Calculations on Ag4BiSb3O4S4 in I4mm with r²SCAN+D3(BJ) (remark: doubtful: the cell and its end members may not have kept one structure) yield an excess enthalpy over a mechanical mixture of P4/nmm AgBiOS and P4/nmm AgSbOS of -8.711 meV atom⁻¹.